Simulation summary

Calculations on dissociative electron capture by gaseous BCl2(OH2) to give BCl(OH2) + Cl⁻ with PBE0-D3(BJ)//ωB97X-D3(BJ) (remark: not checked against measurements; a ligand is only loosely held, with no true bond) yield a thermochemical threshold at 0 K of 0.49 eV.
With RPBE//rev-vdW-DF2, we obtain for the reaction SiH2Cl2* → SiH2Cl* + Cl* on Si-terminated C54-TiSi2(111) precovered with 10.3 Cl per nm² (lateral cell area: 1.36 nm²) (remark: not checked against measurements; the surface itself rearranges; the layer rearranges into a lower form than its reference; an adsorbed state may be short-lived; the layer has a lower arrangement that the search missed; may include a further rebuilding of the surface) a ΔEr (each adsorbed species calculated separately) of 1.32 eV.
Calculations on a Zn atom (bonded to 4 O; 3.90 Å from the defect) at interstitial H (charge -1; as a hydroxyl; nearest metals Zn at 2.5 Å, Ga at 2.6 Å, Zn at 2.6 Å, Zn at 2.6 Å and Zn at 2.6 Å) in amorphous GaZnO_x (Ga/Zn = 1/1) with r2SCAN (remark: not checked against measurements; a learned potential made the glass; it may ionize in a larger cell; metals trap two of the electrons, and in HSE06 such forms are almost never as stable as charge +1; includes a lasting rearrangement of the glass; without the cell's charged background, about 0.2 eV higher per unit of positive charge; with the core hole its sign may differ) yield an initial-state Zn 1s core-level binding energy shift relative to the Zn average in the defect-free film of -0.19 eV and an initial-state Zn 1s core-level shift (CLS) from the same atom's binding energy in the pristine structure of -0.01 eV.
With PBEsol, we obtain for beta-ZrSi in Cmcm (r2SCAN structure, axes c < a < b) a ballistic conductance per unit area across the (111) plane of 0.315 ×10¹⁵ S/m².